Computed values

formula	symmetry	theory	result
EuZnGeS₄	No. 70	r2SCAN meta-GGA	average volume of europium atoms by Bader partitioning 20.5 Å3; average volume of zinc atoms by Bader partitioning 12.9 Å3; average volume of germanium atoms by Bader partitioning 12.9 Å3; average volume of sulfur atoms by Bader partitioning 28.1 Å3
Sr₂CrF₆	No. 136	r2SCAN+U shifted to the HSE06 gap	ordinary-ray index of refraction at a wavelength of 589 nm 1.45; refractive index along the c axis at 589 nm 1.46
La₂NiAl₇	No. 109	r2SCAN meta-GGA	n(La 5d) per atom summed over filled states 2.3; E_F-referenced center of mass of the occupied La 5d partial DOS -2.33 eV; n(La 4f) per atom summed over filled states 0.2; E_F-referenced center of mass of the occupied La 4f partial DOS -1.70 eV; n(Ni 3d) per atom summed over filled states 8.9; E_F-referenced center of mass of the occupied Ni 3d partial DOS -2.18 eV
LuNiP	No. 194	r2SCAN meta-GGA	shear modulus G 71.6 GPa; Young's modulus (Y) 183 GPa; Poisson's ratio 0.28; D_calc 9.23 g/cm3; bulk modulus of elasticity 134 GPa; A^U 0.25